First-principles data

InB4Sb5 (Cm), neutral Sb vacancy (next to 2 B), 30-atom cell, from the pure elements
functional: LDA
remark: doubtful: it includes the strain energy of another functional's geometry
defect formation energy: 0.79 eV

GaIn3Se3Te (No. 6), two-dimensional crystal, 2 monolayers
functional: r2SCAN+rVV10
theoretical minimum direct band gap: 1.510 eV

La3RuTe (No. 12)
functional: r2SCAN
remark: doubtful: the cell's symmetry or starting geometry may have kept it from a lower structure
N(E) within ~0.4 eV of E_F: 0.669 states/eV per atom

Cs2Ge3Te5 (No. 12)
functional: HSE06
theoretical largest E_g near the Fermi energy: 0.243 eV
theoretical energy gap between occupied and unoccupied states: 0.243 eV

double perovskite strontium aluminum niobate, platinum at the niobium position (Pt_Nb), 1/4 substitution
functional: WC
remark: doubtful: it includes the strain energy of another functional's geometry
substitutional energy: 9.32 eV

Al6C3N2 (No. 166), hydrogen at the nitrogen position (H_N), 1/8 substitution
functional: r2SCAN+D4
remark: doubtful: it includes the strain energy of another functional's geometry
substitutional energy: 4.61 eV

Al2CuMo5 (No. 115), neutral molybdenum antisite on the copper site (Mo_Cu), simulation box of 32 atoms
functional: r2SCAN
N(E) within ~0.4 eV of E_F: 0.562 states/eV per atom

AlAu (No. 193), (0001) surface, d_slab = 9.5 Å
functional: PBEsol
γ_surf: 1.07 J/m²

Sb4Se3Te3, neutral antimony vacancy defect (Vac_Sb) (site 2 of 4) in a sheet, simulation box of 20 atoms
functional: r2SCAN
separation of the outermost nuclei along the surface normal: 7.133 Å
mean outward displacement of first-shell atoms from the defect site: -0.389 Å
largest displacement magnitude among host-lattice atoms: 2.317 Å

BiCa2LaO6 (No. 148), (11-20) surface, d_slab = 6.0 Å
functional: SOGGA
electron affinity (EA): 4.02 eV

ClF6K (No. 148)
functional: r2SCAN
volume per atom: 13.8 Å³ per atom

Br2I2Nb (No. 71), selenium at the bromine position (Se_Br), 1/12 substitution
functional: GW (G0W0@r2SCAN)
theoretical largest E_g near the Fermi energy: 1.513 eV
theoretical energy gap between occupied and unoccupied states: 1.513 eV

N2SbU2 (No. 139), (101) surface, d_slab = 3.6 Å
functional: HISS
theoretical bandgap energy: 0.00 eV

FePd3 (No. 166), (11-20) surface, d_slab = 6.8 Å
functional: r2SCAN
average distance from each atom to its closest neighbor: 2.565 Å
slab thickness between the outermost nuclei: 5.399 Å
separation of the closest pair of atoms: 2.482 Å

MgZn5Te6 (P3m1), Sb substituting for Te (site 5 of 6), 1 in 18
functional: HSE06
theoretical energy gap between occupied and unoccupied states: 0.000 eV

aluminium vanadate (No. 12)
functional: r2SCAN
separation of the closest pair of atoms: 1.650 Å